Computed values

Formula  Symmetry  Case  Theory  Remark  Result
C15 TaV2  -  Mn on the vanadium site, 1 in 16  r2SCAN  -  substitutional energy -0.75 eV
Zr6B2CS3  C2/m  (100) surface, 7.5 Å film  PBEsol  -  computed E_g 0.00 eV
CaMgIn  Pnma  -  AM05  -  average volume per atom 27.2 Å^3/atom
N1 O5 Sc5  C2/m  neutral O-site vacancy (site 3 of 3), 33-atom cell  r2SCAN  -  mean density of states in a window of roughly ±0.4 eV centred on E_F 0.263 states/eV per atom
Au2Zn2Al  Cmc21  -  HSE12  -  mean density of states in a window of roughly ±0.2 eV centred on E_F 0.169 states/eV per atom
strontium platinum hydride Sr2PtH4  I4/mmm  neutral H-site vacancy (1-fold site), 35-atom cell, from the pure elements  BEEF-vdW  doubtful: it includes the strain energy of another functional's geometry  formation enthalpy 1.42 eV
Br1 Te1 Y1  Pmmn  -  rVV10  -  computed E_g 1.21 eV
intermetallic Y3Pt2Ni(110) surface  P4/mmm  12.1 Å film  HSE06  -  mean density of states in a window of roughly ±0.2 eV centred on E_F 0.477 states/eV per atom